Computed values

monoclinic cobalt nickel silicide (CoNiSi₂) (space group P2₁/m, No. 11) was studied in LDA, where its magnetic moment equals 0.08 μB per atom.
Within MS0, rhombohedral Sb₄MnSe₈ (space group R3̄m, No. 166) (+1.6% equibiaxial strain in (0001)) is found to have a magnetic moment of 0.31 μB per atom.